Computed values

Pb2Ge2STe3 in R3m, rhombohedral
functional: optB88-vdW
remark: doubtful: it includes the strain energy of another functional's geometry
enthalpy of formation: -0.3 eV atom⁻¹

InGa3P2Sb2 in Amm2, orthorhombic
functional: r²SCAN
enthalpy of formation: -0.3 eV atom⁻¹